Calculated properties

* In₄PAsSb₂ (space group I4̄2m, no. 121), Sn_In defect, substitution level 1/16: HSEsol (remark: doubtful) net spin moment of the cell 1 μB
* Mg₃RhGa₂ (space group Immm, no. 71), (010) slab, d_slab = 8.8 Å: r2SCAN+SOC work function 4.20 eV
* HfZn₃AlGa₂ (space group C2/m, no. 12): HSEsol volume 17.6 Å³/atom
* Ta₁₁NbSe₄₈I₄ (space group P2, no. 3): r²SCAN volume 28.3 Å³/atom
* RuNi₂Cu (space group Cm, no. 8), Zn_Cu defect, substitution level 1/9: r²SCAN lattice constant a 4.445 Å, lattice constant b 2.566 Å, lattice constant c 8.408 Å, mean distance from the doped site to its 12 nearest neighbours 2.585 Å, change in volume per atom 0.325 %
* CaAuInGa (space group C2/m, no. 12): HSE06 density of states within about 0.2 eV of the Fermi level 0.258 states/eV per atom
* Sc2PdCu (space group Fm-3m), neutral Pd vacancy, 32-atom cell: MS-PBEl density of states within about 0.4 eV of the Fermi level 0.698 states/eV per atom
* SrCu₂O₄ (space group I4₁/a, no. 88), Pt_Cu defect, substitution level 1/8: r2SCAN+rVV10 substitution energy 0.29 eV
* LaHfAu₂Ga₂ (space group P6̄m2, no. 187), (112̄0) slab, d_slab = 4.4 Å: MACE-MPA-0 (machine-learned potential) surface energy 1.08 J/m2
* ordered Cd₀.₅Zn₀.₅S (space group Pna2₁, no. 33), (010) slab, d_slab = 11.9 Å: HISS ionization energy 7.13 eV
* Al₂B₃P₄As (space group R3m, no. 160), (112̄0) slab, d_slab = 6.9 Å: HSE06 theoretical smallest direct gap 1.622 eV
* TaPt2Si3 (space group Pmc21): PBEsol density of states within about 0.4 eV of the Fermi level 0.299 states/eV per atom, shear modulus (Hill average) 96.68 GPa, Young's modulus (Hill average) 249.8 GPa, Poisson's ratio (Hill average) 0.292, longitudinal speed of sound in a polycrystal 5.223 km/s, transverse speed of sound in a polycrystal 2.833 km/s